Simulation summary

| Compound | Space group | Theory | Result |
|---|---|---|---|
| Rb2La2USe6 | C2/m, #12 | r2SCAN+rVV10 | number of 4p electrons per rubidium atom in filled states 6.0; normalized first moment of the occupied Rb 4p projected density of states about the VBM -11.00 eV; number of 5d electrons per lanthanum atom in filled states 1.7; number of 4f electrons per lanthanum atom in filled states 0.2; normalized first moment of the occupied La 4f projected density of states about the VBM -1.53 eV; number of 6d electrons per uranium atom in filled states 2.3 |
| CaGaGe | P63/mmc | r2SCAN meta-GGA | magnitude of the Ge quadrupole coupling constant 15.5 MHz; highest nuclear quadrupole resonance frequency of germanium 2.59 MHz |